Calculated properties

Calculations on an unsupported (010) nanosheet comprising 6 cationic layers of antipolar Pbca-Hf0.5Zr0.5O2 (indices in the a, b, c = 10.0, 5.2, 5.1 Å setting, Hf/Zr alternating plane by plane, adsorbate-free) with r2SCAN+rVV10 (remark: not checked against measurements) yield a tensile (+) or compressive (−) surface stress along the cell's 5.06 Å axis of -1.04 N/m, a surface stress in the in-plane direction orthogonal to the 5.06 Å edge of the surface cell (positive values tensile) of -2.95 N/m and an absolute shear surface stress along the 5.06 Å lattice vector of 0.00 N/m.
With r2SCAN+rVV10, we obtain for a slab model of the orthorhombic Pca21 ZrO2 (100) surface (free-standing, 4 cation layers) (polar axis [001], no adsorbates) (remark: not checked against measurements; it may have no barrier to the lower form; only metastable) a tensile (+) or compressive (−) surface stress along the cell's 5.06 Å axis of -0.95 N/m, a surface stress in the in-plane direction orthogonal to the 5.06 Å edge of the surface cell (positive values tensile) of 0.10 N/m and an absolute shear surface stress along the 5.06 Å lattice vector of 1.96 N/m.